Simulation summary

We ran r2SCAN+rVV10 on HgCdTeS in I212121 and found that its net moment is 0.00 μB per atom.

We ran vdW-DF3-opt2 on ordered Hg0.5Cd0.5Te in R3m and found that its net moment is 0.00 μB per atom.

We ran r2SCAN+rVV10 on ScIn3S6 in R3 and found that its net moment is 0.00 μB per atom.

We ran r²SCAN on Lu1 Na1 O2 in R-3m and found that its net moment is 0.00 μB per atom.

When O4 Ti2 V1 in C2/c is calculated with r2SCAN+U, the net moment is 0.00 μB per atom.

We ran r2SCAN+rVV10 on Ag1 Al1 Cd2 Te4 in I-4 and found that its net moment is 0.00 μB per atom.

When Ge1 Pt1 Zr1 in Pnma is calculated with r²SCAN, the net moment is 0.00 μB per atom.

We ran r²SCAN on LaMnSbO6 in P-31c and found that its net moment is 0.00 μB per atom.

When Cl3 In1 Na1 in P21 is calculated with r²SCAN, the net moment is 0.00 μB per atom.

When Mg1 O4 Te1 in P21/c is calculated with r2SCAN+rVV10, the net moment is 0.00 μB per atom.

When Mn1 Ni2 in I41/amd is calculated with r²SCAN (remark: the magnetic order is undecided), the net moment is 1.63 μB per atom.

We ran r2SCAN+rVV10 on CaTi2SnO6 in Pmc21 and found that its net moment is 0.00 μB per atom.

When F6 O1 Sr4 in P42/nmc is calculated with r²SCAN, the net moment is 0.00 μB per atom.

When Ag2 Ba1 S4 Sn1 in I222 is calculated with r²SCAN, the net moment is 0.00 μB per atom.

When Cd4 Er1 in Imma is calculated with r²SCAN (remark: 4f moments left out), the net moment is 0.00 μB per atom.

When Ge1 Rb1 S3 Tl1 in C2/m is calculated with r2SCAN+rVV10, the net moment is 0.00 μB per atom.

When Mg1 O5 V2 in Cmcm is calculated with r2SCAN+U+rVV10, the net moment is 0.00 μB per atom.

When Ga1 Ge3 Pr3 in Imm2 is calculated with r²SCAN (remark: 4f moments left out), the net moment is 0.00 μB per atom.

When Ca1 Cd1 O8 W2 in I-4 is calculated with r²SCAN, the net moment is 0.00 μB per atom.

When Fe3 Si2 Zr1 in C2/m is calculated with r²SCAN, the net moment is 0.00 μB per atom.

When ordered Mg0.2Zn0.8Se in I-4 is calculated with r2SCAN+rVV10, the net moment is 0.00 μB per atom.

We ran r2SCAN+rVV10 on Hg2 Mg1 Te3 in Imm2 and found that its net moment is 0.00 μB per atom.

We ran r²SCAN on η-Nb3Fe3N and found that its net moment is 1.00 μB per atom.

We ran r2SCAN+rVV10 on ordered Mg0.4Cd0.2Zn0.4S in I-4m2 and found that its net moment is 0.00 μB per atom.

We ran r2SCAN+U on Al1 B6 Ca6 Mn1 O18 in P-1 (remark: the magnetic order is undecided) and found that its net moment is 0.12 μB per atom.

When Cl1 H1 N1 Pr1 in P63mc is calculated with rev-vdW-DF2 (remark: 4f moments left out), the net moment is 0.00 μB per atom.

When Ga10 Ni1 Y3 in Pmmm is calculated with r²SCAN, the net moment is 0.00 μB per atom.

When Ba4 Nb3 O10 in I4/mmm is calculated with r²SCAN, the net moment is 0.00 μB per atom.

We ran HSE06 on Cu1 Hf1 Rb1 Te3 in Cmcm and found that its net moment is 0.00 μB per atom.

When C1 Fe4 Tb1 in P6/mmm is calculated with r²SCAN (remark: 4f moments left out), the net moment is 0.00 μB per atom.

When Al2 Nb3 in P4/mbm is calculated with r2SCAN+rVV10, the net moment is 0.00 μB per atom.

When Al2 Ge2 Sr3 in Immm is calculated with r²SCAN, the net moment is 0.00 μB per atom.